Computed values

PBE0-D3(BJ)//ωB97X-D3(BJ) gives the gas-phase dissociation GaMe2(iBu) → GaMe2 + iBu (remark: not checked against measurements) a ΔE_diss(0 K) of 2.97 eV.